First-principles data

Cd3ZnO4 (C2/m), (010) surface, 4.9 Å film; DFT-PBE; E_vac − E_F: 4.75 eV
perovskite RbMnF3; PET-OMat-S+D3(BJ) (machine-learned potential) (remark: not the ground state); bulk modulus B_0: 61 GPa; vs observed: bulk modulus 67.5 GPa (adiabatic)
Ti-Ga compound TiGa3 (Pm-3m), (111) facet, 4.5 Å slab; DFT-PBEsol; surface energy σ: 1.06 J m⁻²
Al2SeS, neutral S vacancy in a sheet, 36-atom cell; revPBE+D3(BJ) (remark: doubtful); IP: 5.62 eV
rhombohedral Sb (R-3m), (0001) facet, 14.7 Å slab; DFT-PBE; average DOS within approximately ±0.2 eV of the Fermi level: 0.104 states/eV per atom
bcc In, (111) facet, 5.5 Å slab; DFT-PBE (remark: doubtful); average DOS within approximately ±0.2 eV of the Fermi level: 0.580 states/eV per atom
TaTiC2 (tantalum titanium carbide) (P4/mmm), (110) facet, 8.8 Å slab; AM05; E_vac − E_F: 3.62 eV
Ge7Si3 (R3m); PBE0@PBE; theoretical max. energy gap near E_F: 1.584 eV; theoretical energy of the lowest unoccupied state relative to the highest occupied state: 1.584 eV
CaCdF4 (calcium cadmium fluoride) (C2/m); DFT-PBEsol; theoretical E_gap: 4.24 eV
Ti3InO6 (titanium indium oxide) (R3); RPBE; theoretical E_gap: 0.00 eV
InGaAl2O6 (indium gallium aluminum oxide) (Cm), neutral Ga on the Al site (GaAl) (4-fold site), 30-atom host supercell, chemical potentials taken from the elemental phases; WC (remark: doubtful: it includes the strain energy of another functional's geometry); formation enthalpy: 2.63 eV
Sn3PbS2Se2, two-dimensional (2D) nanosheet; rSCAN (remark: doubtful); IP: 4.62 eV
SiSn (R-3m), (10-11) facet, 7.1 Å film with H-terminated surfaces; MACE-MPA-0 (machine-learned potential); surface energy γ relative to the bulk crystal and gas-phase H2: 0.297 J m⁻²
Hf2CN (R-3m), (10-10) surface, 4.6 Å film; DFT-PBEsol (remark: doubtful: it includes the strain energy of another functional's geometry); surface energy σ: 3.83 J m⁻²
LaYO3 (lanthanum yttrium oxide) (P3m1), (11-20) facet, 3.8 Å slab; DFT-PBE (remark: doubtful: it includes the strain energy of another functional's geometry); surface energy σ: 0.93 J m⁻²
Si2GeSn (P3m1), (11-20) facet, 4.1 Å film with H-terminated surfaces; HSEsol; theoretical E_g (direct): 3.878 eV
AlGa3Sb4 (aluminum gallium antimonide) (P-43m); PBE+D3(BJ); modulus of rigidity (Hill average): 30.23 GPa; E_Hill: 75.99 GPa; enthalpy of mixing ΔH_mix from the F-43m end members GaSb and AlSb: 2.601 meV per atom; ν_VRH: 0.257; calculated Vickers hardness (empirical relation): 4.565 GPa; polycrystalline longitudinal sound velocity: 4.217 km s⁻¹
CdS (cadmium sulfide) (P6_3/mmc), (10-10) facet, 9.9 Å slab; DFT-r2SCAN; electron affinity χ: 4.90 eV; vs observed: CdS (P63mc): electron affinity 4.6 eV
fcc Rh, neutral interstitial O (O_i), simulation box of 27 atoms; DFT (LDA); average DOS within approximately ±0.4 eV of the Fermi level: 1.397 states/eV per atom
BiSbS3 (R3m), two-dimensional (2D) nanosheet, thickness 1 layer; DFT (LDA) (remark: doubtful); IP: 6.18 eV
MoSTe (R3m), sheet, 4 layers; r²SCAN+D3(BJ); cleavage energy E_cl: 0.69 J m⁻²
Ti-Ta-Ru-Co compound TiTaRuCo (P4mm); DFT (LDA); average DOS within approximately ±0.2 eV of the Fermi level: 1.149 states/eV per atom; average v_F: 2.962 10⁵ m/s; largest local magnetic moment (spin contribution): 0.000 μ_B
WAs2 (tungsten arsenide) (C2/m), (100) facet, 4.0 Å slab; DFT-PBEsol; surface energy σ: 1.41 J m⁻²
LuF3 (lutetium fluoride) (P-3m1), (11-20) facet, 5.8 Å slab; DFT-r2SCAN; IP: 7.81 eV
LiCa4GaAs4 (Cm), (010) surface, 6.4 Å film; DFT-PBE; IP: 3.57 eV
Pt-Al compound Pt2Al3 (P-3m1), (0001) biaxial strain, ε_∥ = -0.8%; DFT-PBEsol; average DOS within approximately ±0.4 eV of the Fermi level: 0.185 states/eV per atom
L12 La3In (Pm-3m), (111) facet, 14.7 Å slab; DFT-PBE; E_vac − E_F: 3.03 eV
Ga3Al3As2PSb3 (P31m), (10-10) facet, 12.5 Å slab; PET-OMat-S (machine-learned potential); surface energy σ: 0.43 J m⁻²
LaGe2NbO8 (I-4m2); DFT (LDA); calculated density: 5.667 g/cm³; average nearest-neighbor distance ⟨d_NN⟩: 1.828 angstrom; a: 6.919 angstrom; unit cell dimension c: 6.183 angstrom; average distance between Ge and its 4 nearest neighbours: 1.753 angstrom
NaLiB2O4 (Pc); DFT-PBEsol; formation energy per atom: -2.34 eV atom⁻¹
Mg2SSe (R3m), (11-20) facet, 14.2 Å slab; PET-OMAD-S (machine-learned potential); surface energy σ: 0.52 J m⁻²
Al3NPSb (Cm), (010) facet, 3.6 Å slab; r²SCAN+D3(BJ); IP: 5.78 eV